Computed values

1. subsurface interstitial S under the Si/Ti-terminated C54-TiSi2(131) surface, axes a < b < c, 1.4 S atoms/nm², most stable site 2.15 to 4.3 Å deep: RPBE on rescaled rev-vdW-DF2 geometries (remark: the same calculation in rev-vdW-DF2 missed its lab check on pure metals; a host atom moved far off its site; metastable, as a structure with a displaced host atom lies over 1 eV lower) S incorporation energy referenced to gaseous H₂S minus H₂ (negative means exothermic) 3.05 eV, energy with respect to surface-adsorbed S 4.95 eV
2. subsurface interstitial C under the ferromagnetic Co(0001) surface, energetically most favourable site 2.15–4.3 Å into the slab, at 2.1 C atoms per square nanometre: rev-vdW-DF2 (remark: this method missed its lab check on pure metals) absorption energy (μ_C = E(CH₄) − 2 E(H₂), gas-phase references, exothermic negative) 1.91 eV, energy with respect to surface-adsorbed C 0.02 eV